- BaPdO$_3$ (space group P6$_3$mc): LAK (remark: doubtful) hole mass (harmonic mean over directions) 3.277 m_e
- Sr4OSe3 (space group P4/mmm): PBEsol hole mass (harmonic mean over directions) 0.458 m_e, shear modulus (Hill average) 31.17 GPa, Young's modulus (Hill average) 76.82 GPa, elastic constant C11 85.66 GPa, elastic constant C12 36.98 GPa
- K2PBr5 (space group I4mm): LDA (remark: doubtful) hole mass (harmonic mean over directions) 1.450 m_e
- PbLaLiSeTe2 (space group Cmcm): r2SCAN hole mass (harmonic mean over directions) 0.688 m_e
- LiTlS (space group P4/nmm): HSE06 (remark: doubtful) hole mass (harmonic mean over directions) 0.754 m_e
- Sc$_3$InBN$_5$ (space group Imm2): LDA hole mass (harmonic mean over directions) 0.667 m_e
- Na$_5$InO$_4$ (space group P2/m): PBEsol hole mass (harmonic mean over directions) 3.498 m_e, shear modulus (Hill average) 26.27 GPa, Young's modulus (Hill average) 68.52 GPa, Poisson's ratio (Hill average) 0.304, longitudinal speed of sound in a polycrystal 4.999 km/s
- Rb$_2$SnBrI$_3$ (space group Immm): r2SCAN+D3(BJ)-ATM hole mass (harmonic mean over directions) 0.121 m_e
- TlNaTeBr$_4$Cl$_2$ (space group C2): rSCAN hole mass (harmonic mean over directions) 1.207 m_e
- La3YSc4S12 (space group Pm): MS0 hole mass (harmonic mean over directions) 0.539 m_e
- Li$_4$CaSb$_2$ (space group R$\bar{3}$m): LDA hole mass (harmonic mean over directions) 0.265 m_e
- Al$_2$PTaO$_8$ (space group Cmmm): r2SCAN+D3(BJ) hole mass (harmonic mean over directions) 1.841 m_e
- CaMg$_2$Al$_2$N$_4$ (space group Cm): LDA hole mass (harmonic mean over directions) 1.128 m_e
- KSrP (space group F$\bar{4}$3m): LDA (remark: doubtful) hole mass (harmonic mean over directions) 1.246 m_e
- Mg6GeO8 (space group Fm-3m): TASK hole mass (harmonic mean over directions) 1.377 m_e
- CsMgAgTe2 (space group Cmme): PBEsol hole mass (harmonic mean over directions) 0.687 m_e, shear modulus (Hill average) 7.62 GPa, Young's modulus (Hill average) 19.88 GPa, Poisson's ratio (Hill average) 0.304, longitudinal speed of sound in a polycrystal 2.331 km/s
- Ga$_2$Al$_3$P$_3$N$_2$ (space group R3m): HSE06 (remark: doubtful: the gap is so narrow that the bands may be inverted) hole mass (harmonic mean over directions) 0.308 m_e
- ordered Cs$_{0.75}$Rb$_{0.25}$O (space group C2): LDA hole mass (harmonic mean over directions) 4.174 m_e, energy of mixing from CsO and RbO in the Cmce structure -2.826 meV/atom
- Rb$_3$AlGa$_2$Bi$_3$H$_3$ (space group R3): r2SCAN hole mass (harmonic mean over directions) 0.055 m_e, energy of mixing from RbGaBiH and RbAlBiH in the P3m1 structure 1.962 meV/atom
- Na$_2$LiAg$_2$AuC$_6$ (space group C2): PBEsol hole mass (harmonic mean over directions) 2.076 m_e, shear modulus (Hill average) 16.01 GPa, Young's modulus (Hill average) 41.54 GPa, highest zone-centre vibration of the computed cell 1981 cm⁻¹, energy of mixing from Na2LiAg3C6 and Na2LiAu3C6 in the R32 structure -1.318 meV/atom, Poisson's ratio (Hill average) 0.298
- LaYCu$_2$O$_4$ (space group P$\bar{3}$m1): LDA+U (remark: doubtful) hole mass (harmonic mean over directions) 1.862 m_e
- Cu$_2$Al$_2$STe$_3$ (space group C2): r2SCAN hole mass (harmonic mean over directions) 0.358 m_e
- K$_2$Li$_2$SSe (space group P4mm): PBEsol (remark: doubtful) hole mass (harmonic mean over directions) 1.024 m_e
- CdSiPSb (space group I2$_1$2$_1$2$_1$): LDA hole mass (harmonic mean over directions) 0.168 m_e
- Hf2SSe3 (space group Pm): rev-vdW-DF2 hole mass (harmonic mean over directions) 0.277 m_e
- Ca$_2$ThTe$_4$ (space group Cmmm): WC hole mass (harmonic mean over directions) 1.004 m_e
- LuInSi$_2$O$_7$ (space group C2): PBEsol hole mass (harmonic mean over directions) 2.727 m_e, shear modulus (Hill average) 62.88 GPa, Young's modulus (Hill average) 166.1 GPa, highest zone-centre vibration of the computed cell 1092 cm⁻¹, energy of mixing from In2Si2O7 and Lu2Si2O7 in the C2/m structure 5.441 meV/atom, Poisson's ratio (Hill average) 0.321
- Pb4GeSe3Te2 (space group R3m): optB88-vdW hole mass (harmonic mean over directions) 0.118 m_e
- Sr2Sn3O8 (space group C2/m): r2SCAN hole mass (harmonic mean over directions) 4.621 m_e, highest zone-centre vibration of the computed cell 619.0 cm⁻¹
- LiAgPb$_2$I$_6$ (space group R3): TASK (remark: doubtful) hole mass (harmonic mean over directions) 2.079 m_e
- SrPb$_4$Se$_2$S$_3$ (space group Immm): HSE06 hole mass (harmonic mean over directions) 0.193 m_e, highest zone-centre vibration of the computed cell 226.1 cm⁻¹, energy of mixing from SrPb4Se5 and SrPb4S5 in the Immm structure 16.18 meV/atom
- Cs2NaLiZn2Se4 (space group C222): WC hole mass (harmonic mean over directions) 0.557 m_e